Computed values

Q: What does PBE give for the (11-20) surface of Mg2SSe (space group P3m1) (6.2 Å film)?
A: The EA is 3.18 eV.

Task: estimate the SCAN result for a two-dimensional structure of rhombohedral molybdenum(IV) selenide (number of layers: 2) (remark: doubtful).
Answer: EA 4.12 eV